First-principles data

- HCHO* → HCO* + H* on ethylbenzene-precovered Ru(0001) (1.3 molecules/nm²), 1.59 nm² cell, PhEt: ethylbenzene: harmonic transition-state theory on optB88-vdW//rev-vdW-DF2 (remark: the same calculation in rev-vdW-DF2 missed its lab check on clean surfaces' barriers) log10 of the forward rate constant in s⁻¹ (200 °C) 12.4, log10 of the forward rate constant in s⁻¹ (300 °C) 12.5, log10 of the forward rate constant in s⁻¹ (400 °C) 12.6
- amorphous In-Zn oxide (In:Zn = 1:3), O atom (bonded to 2 In and 1 Zn; 2.75 Å from the defect) at interstitial H (charge -1; as H on metal; nearest metals Zn at 1.6 Å, In at 1.9 Å, Zn at 2.7 Å, Zn at 3.0 Å and Zn at 3.1 Å): HSE06 on r2SCAN geometries (remark: such values missed their lab check; a learned potential made the glass; usually not the lowest form at this charge) quadrupole coupling C_Q of ¹⁷O 5.02 MHz
- the aqueous cleavage of the Si-O bond of Si-OH at a corner of the cube Si8O12, whose other corners bear H (a cluster model of SiO2) by water, 3 further explicit waters, in pure water, associative path: ωB97M-V/C-PCM//B3LYP-D4 (remark: this method missed its lab check) Gibbs energy barrier at 25 °C (largest rise from the reactants or any minimum reached first) 110.5 kJ/mol, log10 of the Eyring rate per bond in s⁻¹ (25 °C, in pure water) -6.6
- electron-induced heterolytic cleavage MoCl$_5$(NiPr$_2$) → MoCl$_4$(NiPr$_2$)⁺ + Cl⁻ in the gas phase: PBE0-D3(BJ)//ωB97X-D3(BJ) (remark: not checked against measurements) thermochemical threshold energy at 0 K 5.54 eV
- α-quartz SiO$_2$ (P3$_2$21, no. 154), $\mathrm{Na_{i}}$-$\mathrm{Hf_{Si}}$ complex, charge +1: DFT-r2SCAN Bader charge of Si (mean over 2 atoms 4.0 Å from the defect's centre) 3.25 e
- antipolar orthorhombic (Pbca) Hf$_{0.5}$Zr$_{0.5}$O$_2$ co-doped with 6.25 cat.% La and 6.25 cat.% Ta, clamped to the polar phase's (001) plane at +2% biaxial strain, in its own lowest orientation, one quasi-random Hf14Zr14La2Ta2O64 cell: r2SCAN+rVV10 (remark: not checked against measurements) energy relative to the polar Pca21 film -17.5 meV per formula unit
- amorphous Ga-Zn oxide (Ga:Zn = 1:5), O atom (neighbours Zn at 1.88 Å (which has 4 O), Zn at 1.89 Å (3 O), Zn at 1.95 Å (4 O), Zn at 2.09 Å (5 O); 2.82 Å from the defect) at interstitial H (charge -1; as H on metal; nearest metals Zn at 1.6 Å, Zn at 1.8 Å, Zn at 3.0 Å, Zn at 3.0 Å and Zn at 3.2 Å): DFT-r2SCAN (remark: such values missed their lab check; a learned potential made the glass; usually not the lowest form at this charge) quadrupole coupling C_Q of ¹⁷O 1.18 MHz, field-gradient asymmetry η 0.53
- In-Zn-O in the amorphous phase (In:Zn at. ratio 2:1), Zn atom (bonded to 4 O; 3.10 Å from the defect) at interstitial H (charge -1; as H on metal; nearest metals In at 1.8 Å, In at 2.1 Å, In at 2.4 Å, Zn at 3.0 Å and Zn at 3.1 Å): LAK on r2SCAN geometries (remark: such values missed their lab check; a learned potential made the glass; usually not the lowest form at this charge) quadrupole coupling C_Q of ⁶⁷Zn 16.9 MHz
- zinc-blende InP, $\mathrm{K_{In}}$ defect, charge -2, K relaxed off the site: DFT-r2SCAN displacement of K from the lattice site 0.77 Å
- ferroelectric Pca2_1 ZrO$_2$(111) film sandwiched between Ru(0001) electrodes under short-circuit conditions, 6 cation planes thick, hcp Ru strained to fit the film, abrupt single-domain model, polarization counted from cubic fluorite, with 1/2 N added for each outermost cation at its top interface, polarized away from the top interface: TASK on r2SCAN+rVV10 geometries (remark: the same calculation in HSE06 missed its lab check) electron barrier (interface that the polarization points away from) 2.28 eV, electron barrier (interface that the polarization points toward) 2.23 eV, hole barrier (interface that the polarization points away from) 2.81 eV, hole barrier (interface that the polarization points toward) 2.86 eV
- the reaction cyclo[C(CHC)CCHCHCH]* → cyclo[C(CH)CCHCHCH]* + C* on Al-terminated Ni2Al3(10-11): harmonic transition-state theory on r2SCAN+rVV10//rev-vdW-DF2 (remark: the same calculation in rev-vdW-DF2 missed its lab check on barriers) log10 of the forward rate constant in s⁻¹ (200 °C) 0.7, log10 of the forward rate constant in s⁻¹ (300 °C) 2.9, log10 of the forward rate constant in s⁻¹ (400 °C) 4.4, log10 of the backward rate constant in s⁻¹ (300 °C, per site at unit coverages) 0.5
- hexagonal ZrB$_2$ (P6/mmm, no. 191), Sb diffusing interstitially: DFT-r2SCAN (remark: not checked against measurements; may not be converged with the cell's size) solution energy at the highest saddle (against bulk Sb) 16.06 eV
- monoclinic HfO$_2$ (P2$_1$/c, no. 14), $\mathrm{Ca_{Hf}}$-$\mathrm{C_{O}}$ complex, charge 0, spin 1, on the O site with 3 Hf at a mean 2.08 Å, about C1 symmetry, nucleus: O with 3 Hf at 2.13 to 2.19 Å and 1 Ca at 2.36 Å, 2.79 Å from the atom with the most spin: r2SCAN on HSE06 geometries quadrupole coupling eQVzz/h of ¹⁷O 1.30 MHz, net spin on the atom (in its Voronoi cell) 0.034 electrons
- amorphous mixed oxide of indium, gallium and zinc in the atomic proportions 2:3:1, O atom (bonded to 3 Ga; 3.87 Å from the defect) at interstitial H (charge -1; as a hydroxyl; nearest metals Ga at 2.3 Å, Zn at 2.5 Å, Zn at 2.8 Å, Ga at 2.9 Å and In at 2.9 Å): LAK on r2SCAN geometries (remark: such values missed their lab check; a learned potential made the glass; it may ionize in a larger cell; metals trap two of the electrons, and in HSE06 such forms are almost never as stable as charge +1) quadrupole coupling C_Q of ¹⁷O 5.55 MHz
- gaseous RhO3, name: rhodium trioxide: binary-encounter-Bethe (BEB) theory on G0W0 levels//ωB97X-D3(BJ) (remark: not checked against measurements; spin-contaminated) total electron-impact ionization cross section at 100 eV 9.15 Å², total electron-impact ionization cross section at 200 eV 8.01 Å², total electron-impact ionization cross section at 500 eV 5.10 Å², total electron-impact ionization cross section at 1000 eV 3.20 Å²
- cubic SiC (F$\bar{4}$3m, no. 216), Ga_Si at the C core of the 90° Shockley partial dislocation, Burgers vector 1/6⟨112⟩, line along ⟨110⟩, glide plane (111), core structure: glide set, with the double-period reconstruction, one defect per 12.3 Å of line: DFT-r2SCAN (remark: not checked against measurements) transition level above the bulk valence band (0/-1, in the bulk) 0.17 eV
- monoclinic ZrO2 (P21/c), N on O's site next to Si on Zr's site, charge -1, at a 4-fold site of O, C1 symmetry, local vibrational mode: the 3rd highest of 3, shared by the defect's Si and N: RPBE at r2SCAN's lattice (remark: its lab check passed, but had no case like this; may lie within the host's longitudinal optical band) harmonic wavenumber 800 cm-1
- an O vacancy near the interface of amorphous ZrO2 on amorphous Al2O3, 0.6 Å into the amorphous ZrO2 from interface 1: DFT-HSE06 (remark: one site in one model; a lower structure may be missing; this method missed its lab check) transition level above valence band of amorphous ZrO2 (+2/+1) 4.00 eV
- amorphous mixed oxide of indium, gallium and zinc in the atomic proportions 1:1:4, O atom (bonded to 1 Ga and 2 Zn; 3.24 Å from the defect) at interstitial H (charge +1; as a hydroxyl; nearest metals Zn at 2.4 Å, In at 2.5 Å, Zn at 2.5 Å, In at 2.6 Å and Zn at 2.7 Å): HSE06 on r2SCAN geometries (remark: such values missed their lab check; a learned potential made the glass; includes a lasting rearrangement of the glass) quadrupole coupling C_Q of ¹⁷O 4.86 MHz
- MgO (Fm-3m), B on Mg's site next to Li on Mg's site, charge -1, spin 1/2, about Cs symmetry, nucleus: Mg with 6 O at 2.04 to 2.14 Å and 1 B at 2.51 Å, 2.51 Å from the atom with the most spin, mean of 2 alike: DFT-HSE06 quadrupole coupling eQVzz/h of ²⁵Mg -1.68 MHz, field-gradient asymmetry η 0.39, net spin on the atom (in its Voronoi cell) 0.006 electrons, net s spin on the atom (in its PAW sphere) 0.002 electrons, net d spin on the atom (in its PAW sphere) 0.001 electrons
- hexagonal GaN (P6$_3$mc, no. 186), interstitial lithium at an a-type threading edge dislocation (TED), Burgers vector 1/3⟨11-20⟩, line along [0001], glide plane (1-100), core structure: 8 ring, one defect per 10.4 Å of line: DFT-r2SCAN distance from Li to its nearest atom (in the bulk, charge +1) 1.95 Å, Löwdin charge of Li (in the bulk, charge +1) 0.83 e
- amorphous Si$_3$N$_4$ surface terminated with 4.3 NH$_2$ and 4.3 NH per nm², etch step (*N)2SiF2 + HF(g) → (*N)SiF3 + *NH (HF breaking the Si-N back bond; once the site has reacted with 1 HF), at the Si that starts bonded to F at 1.59, F at 1.61, N at 1.73 and N at 1.75 Å, whose 1.73 Å bond breaks, 1.16 nm² cell: r2SCAN+rVV10 (remark: this method missed its lab check on barriers; a proton is already shared or passed in the adsorbed state; its edge-sharing tetrahedra may be unusually reactive; one patch of a glass that a learned potential made; one site of one small amorphous model; the surface is metastable, as it has a lower form) activation barrier (from the adsorbed state) 1.48 eV
- clean Al(111), gain peak (mostly the rock of CH3 bonded to N; the 2nd highest in wavenumber of 3 such) in the infrared difference spectrum (after less before, reacting groups only, field normal to the surface, 20 cm-1 line width) of the step Hf(NMe2)4 → Hf(NMe2)3* + NMe2*, 1.1 nm² cell: r2SCAN+rVV10 (remark: such values missed their lab check in r2SCAN+rVV10; the product may have lower forms) harmonic wavenumber 1142 cm-1
- interstitial H in non-crystalline In-Si oxide of metal ratio In:Si = 5:1, mean over samples: HSE06 (relaxed in HSE06) + transition-state theory with r2SCAN prefactors (remark: a learned potential made the glass; the activation energy is too high, to judge by measurements on In-Ga-Zn oxides) log10 of the defect's diffusivity in cm²/s (at 100 °C, Fermi level at the conduction band minimum, with trapping at charge -1) -19.3, log10 of the defect's diffusivity in cm²/s (at 200 °C, Fermi level at the conduction band minimum, with trapping at charge -1) -15.5, log10 of the defect's diffusivity in cm²/s (at 300 °C, Fermi level at the conduction band minimum, with trapping at charge -1) -13.0, log10 of the defect's diffusivity in cm²/s (at 400 °C, Fermi level at the conduction band minimum, with trapping at charge -1) -11.3
- hydroxylated β-Ga$_2$O$_3$(010) with 5.8 terminal and 5.8 bridging OH/nm², reaction O-In(NMe2)2* + H2O → O-In(NMe2)(OH)* + HNMe2 (co-reactant's ligand exchange; following O-H* + In(NMe2)3 → O-In(NMe2)2* + HNMe2; the grafted In is bonded to one O and two OH of the surface), 1.37 nm² cell: r2SCAN+rVV10 (remark: not checked against measurements) adsorption energy before reaction (negative if bound) -0.84 eV, reaction energy (from the separated reactants to the separated products, at the best site found) -0.70 eV, reaction energy (from the separated reactants to the adsorbed products, before desorption) -1.25 eV
- Ga-Zn-O in the amorphous phase (Ga:Zn at. ratio 1:2), O atom (bonded to 4 Zn at 1.90 to 1.98 Å), defect-free, quenched sample 7: LAK on r2SCAN geometries (remark: such values missed their lab check; a learned potential made the glass) quadrupole coupling C_Q of ¹⁷O 1.83 MHz
- solid Y(C12H19N2)3 (C12H19N2 has SMILES CC(C)N=C(C#CC1CC1)[N-]C(C)C), molecular crystal, space group P-1, 2 formula units per primitive cell, hypothetical packing copied from the Ho analogue, an ordered model of a disordered crystal: rev-vdW-DF2 mean Y-N bond length 2.374 Å, shortest intermolecular C-H contact 2.67 Å, shortest intermolecular H-H contact 2.14 Å, shortest intermolecular C-C contact 3.45 Å
- amorphous In-Zn oxide (In:Zn = 1:2), O atom (bonded to 2 In and 2 Zn; 2.70 Å from the defect) at interstitial H (charge -1; as H on metal; nearest metals In at 1.9 Å, In at 2.0 Å, Zn at 2.8 Å, In at 2.9 Å and Zn at 3.1 Å): DFT-r2SCAN (remark: such values missed their lab check; a learned potential made the glass; usually not the lowest form at this charge) quadrupole coupling C_Q of ¹⁷O -2.43 MHz, field-gradient asymmetry η 0.68
- wurtzite ZnO (P6$_3$mc, no. 186), $\mathrm{Li_{i}}$-$\mathrm{Cu_{Zn}}$ complex, charge +1, C1 symmetry: RPBE at r2SCAN's lattice bond length Li-O (the shortest at the defect) 1.901 Å
- Al4Sb3As (P-43m), interstitial Au, an ordered alloy: r2SCAN+rVV10 (remark: a lower state may be missing) unpaired electrons (charge +1) 0.0, unpaired electrons (charge 0) 1, unpaired electrons (charge -1) 0.0
- HfZrO$_4$ (Pc, no. 7), $\mathrm{Ti_{Hf}}$-$\mathrm{La_{Zr}}$ complex, an ordered alloy, in its lowest form at each charge: DD-r2SCAN (remark: its two charges lie on unlike sites or axes; not checked against measurements) transition level above valence band (-1/-2) 4.22 eV, pressure coefficient of the transition level's height above the valence band (-1/-2) 22 meV/GPa, pressure coefficient of the transition level's depth below the conduction band (-1/-2) -8 meV/GPa
- interstitial O in non-crystalline In-Ga oxide of metal ratio In:Ga = 3:1, mean over sites: HISS (remark: a learned potential made the glass; not checked against measurements; it may sooner change its charge at some sites; a lower hop is often missed) lowest single-hop barrier (charge -2, the spare oxide ion moves on) 1.02 eV